Calculated properties

orthorhombic AlNi₆Hf (Amm2, No. 38) by MACE-MPA-0 (machine-learned potential) → incompressibility 173 GPa
CrB-type YGe (Cmcm) by HSE → incompressibility 84 GPa
trigonal IrKSe₂ (P3̄m1, No. 164), at the lattice parameters of KIrS₂ by GGA-PBEsol → incompressibility 113 GPa
YZrN2 (P4/mmm) by r²SCAN → incompressibility 214 GPa
monoclinic AlGaInSb₃ (Cm, No. 8) by SevenNet-0 (machine-learned potential) → incompressibility 41 GPa
trigonal Al₃InSb₃As (P3m1, No. 156) by MACE-MPA-0 (machine-learned potential) → incompressibility 49 GPa
monoclinic Ti₃B₂O (C2/c, No. 15) by SevenNet-0 (machine-learned potential) → incompressibility 213 GPa
monoclinic NdSiO (C2/m, No. 12) by SevenNet-0 (machine-learned potential) (remark: not the ground state) → incompressibility 74 GPa
Hg2Tl4SeS (P2/m) by GGA-PBEsol → incompressibility 21 GPa
tetragonal Ni₄HfS₄ (I4̄2m, No. 121) by SevenNet-l3i5 (machine-learned potential) → incompressibility 95 GPa
trigonal SnMo₂WSe₈ (P3m1, No. 156), at the lattice parameters of WMo₂VSe₈ by rVV10 → incompressibility 66 GPa
monoclinic C₁₈H₁₀Cl₂O₂Te₂ (P2₁/c, No. 14) by rVV10 → incompressibility 15 GPa